Q: What does LAK give for Ag4AlGa3O8 (space group R-3m, rhombohedral) (remark: doubtful: it includes the strain energy of another functional's geometry)?
A: The formation energy per atom is -1.70 eV atom⁻¹.